ScZr5N6 (C2/m), (001) surface, ending in half a plane of ScZr2 over 3 N by r2SCAN → surface formation energy 2.84 J/m^2
ZnBeSe2 (Cm, #8), (010) surface, ZnBeSe2 termination above ZnBeSe2 by r2SCAN → surface formation energy 0.45 J/m^2
CoGeTe (Pbca, #61), (100) surface, Ge termination above Te by r2SCAN → surface formation energy 1.11 J/m^2
BaYAgSe3 (Cmcm, #63), (130) surface, Ag termination above BaSe by r²SCAN+rVV10 → surface formation energy 0.59 J/m^2
LaNi2Si (R-3m, #166), (10-11) surface, a half-occupied layer of Si termination above Ni by r2SCAN → surface formation energy 1.65 J/m^2
La8Nb7O22 (Ccc2, #37), (100) surface, 4 O termination above 4 La by r2SCAN → surface formation energy 1.13 J/m^2
Ag2FeF6 (C2/m), (110) surface, ending in Ag over 2 F by r2SCAN → surface formation energy 0.45 J/m^2
Cs4PbO3 (P21), (001) surface, ending in O over Cs by r²SCAN+rVV10 → surface formation energy 0.28 J/m^2
BaZnCl4 (Pbcn, #60), (010) surface, 2 Cl termination above Ba by r²SCAN+rVV10 → surface formation energy 0.32 J/m^2
BaNiSi2 (Pmmn, #59), (001) surface, Ba termination above 2 Si by r2SCAN → surface formation energy 0.60 J/m^2
V5Ge3 (P6_3/mcm, #193), (10-11) surface, a half-occupied layer of V termination above Ge, V, VGe, V, Ge, 2 V and Ge by r2SCAN → surface formation energy 1.94 J/m^2
paralstonite Ba0.5Ca0.5CO3, (0001) surface, a half-occupied layer of Ca termination above CO3 by r2SCAN → surface formation energy 0.75 J/m^2
Nb4FeP (P4/mcc, #124), (001) surface, a half-occupied layer of FeP termination above 4 Nb by r2SCAN → surface formation energy 2.29 J/m^2
KLi2(OH)3 (P2_1/m, #11), (10-1) surface, H termination above KH by r²SCAN+rVV10 → surface formation energy 0.40 J/m^2
cubic Mg2Ge, (331) surface, Mg termination above Ge by r2SCAN → surface formation energy 0.83 J/m^2
Ta2NiP (P2_1/m, #11), (10-1) surface, P termination above Ta by r2SCAN → surface formation energy 2.79 J/m^2
ordered Sr0.5Ca0.5O2 (C2/m, #12), (100) surface, O termination above O and SrCa by r2SCAN → surface formation energy 0.47 J/m^2
Li2Cu2TeO6 (C2/m, #12), (110) surface, O termination above Cu by r2SCAN → surface formation energy 0.68 J/m^2
ScGe (Cmcm, #63), (010) surface, Sc termination above Ge by r2SCAN → surface formation energy 1.08 J/m^2
Sr3YFeO6 (R-3c), (10-11) surface, ending in half a plane of Fe over O by r²SCAN+U → surface formation energy 1.53 J/m^2
ScSbTe3 (Pnma, #62), (102) surface, Te termination above Sc by r²SCAN+rVV10 → surface formation energy 0.34 J/m^2
Ca2BN2F (Pnma, #62), (210) surface, N termination above F by r2SCAN → surface formation energy 0.68 J/m^2
FeTi3S6 (P-31c, #163), (11-20) surface, S (out of 3 S) termination above 2 S (out of 3 S), FeTi3, 3 S, 3 S and FeTi3 by r2SCAN → surface formation energy 0.51 J/m^2
In3CrF6 (R-3), (11-20) surface, ending in In over In, 4 F, In and F by r²SCAN+U → surface formation energy 0.22 J/m^2